First-principles data

compound & space group & system & theory & remark & result \\
\hline
rhombohedral AlBa & R$\bar{3}$m, no. 166 & Tl$_\text{Al}$ defect, 1/14 substitution & PBEsol0 & doubtful & computed largest gap near E$_{F}$ 0.926 eV; computed highest occupied to lowest unoccupied eigenvalue gap 0.926 eV \\
monoclinic Cu$_{8}$NiCoPt$_{4}$ & P2/m, no. 10 & - & EAM (force field) & - & bulk modulus 150 GPa \\
Co4Ni & C2/m & (100) surface, 10.6 Å film & MEAM (force field) & - & surface formation energy 2.00 J m⁻² \\
monoclinic VAlSrO$_{5}$ & C2/c, no. 15 & neutral antisite vanadium on the Sr sublattice, supercell of 32 atoms & GGA-PBEsol & - & total magnetization of the cell 3 Bohr magnetons \\
monoclinic Mg$_{3}$Hg$_{2}$STe$_{3}$Se & Pm, no. 6 & - & MACE-MPA-0 (machine-learned potential) & - & isotropic shear modulus μ (Hill approximation) 14.22 GPa; VRH Young's modulus 37.69 GPa; largest normal-mode wavenumber at the simulation cell's Brillouin-zone center 327.7 cm-1; E$_{mix}$ (ref. Hg$_{2}$Mg$_{3}$SSe$_{4}$ and Hg$_{2}$Mg$_{3}$STe$_{4}$, both R3m) -2.132 meV/atom; Poisson's ratio from the Hill-averaged bulk and shear moduli 0.325; polycrystalline P-wave velocity 3.314 km/s \\
hexagonal AuYSi & P$\bar{6}$m2, no. 187 & (11$\bar{2}$0) face, 10.7 Å thick & DFT-LDA & - & computed energy band gap 0.00 eV \\
BaCaO2 & P4/mmm & - & DD-r²SCANH & - & computed energy band gap 4.65 eV \\
monoclinic Ti$_{2}$NbHfC$_{4}$ & Cm, no. 8 & (010) face, 7.8 Å thick & r2SCAN meta-GGA & - & mean nearest-neighbour (NN) spacing 2.119 Å; film thickness (nucleus to nucleus) 6.303 Å; shortest nearest-neighbor distance 2.043 Å \\
cubic CdFrCl$_{3}$ & Pm$\bar{3}$m, no. 221 & Va$_\text{Fr}^{×}$ defect, supercell of 40 atoms & r2SCAN meta-GGA & - & computed largest gap near E$_{F}$ 2.402 eV; computed highest occupied to lowest unoccupied eigenvalue gap 0.000 eV \\
In3Al3P5As & Pmm2 & neutral As-on-P antisite (site 4 of 5), 24-atom cell, from the pure elements & GGA-PBEsol & - & E$_{f}$ 0.18 eV \\
monoclinic ZnMnSr$_{2}$O$_{2}$S$_{2}$ & Cm, no. 8 & Va$_\text{Zn}^{×}$ defect, supercell of 32 atoms & r2SCAN meta-GGA & - & total magnetization of the cell 0.000 Bohr magnetons; maximum spin magnetic moment on a single atom 3.853 Bohr magnetons \\
rhombohedral Al$_{3}$Cu & R$\bar{3}$m, no. 166 & (11$\bar{2}$0) face, 7.0 Å thick & GGA-PBEsol & - & vacuum work function 4.22 eV \\